Calculated properties

gas-phase OH⁺ formation via e⁻ + MoO(OH)2 → MoO(OH) + OH⁺ + 2e⁻; B2GP-PLYP-D3(BJ)//ωB97X-D3(BJ) (remark: not checked against measurements; a ground state's spin is unsure); thermodynamic threshold (T = 0 K): 17.32 eV